First-principles data

When a Cl atom (in ClSi; bonded to Si) of reacted Si2Cl6 (split into Cl3Si2 (on Ru) and 3 × Cl (on Al and Ru)) on bare RuAl(110) (coverage 1.00 per nm²) is calculated with RPBE ΔSCF on r2SCAN+rVV10 geometries (remark: not checked against measurements; other products may be lower), the core-level Cl 2p3/2 binding-energy shift (relative to Cl bonded to Si in gaseous Si2Cl6, after adding the adsorbate-free surface's work function) is -2.36 eV.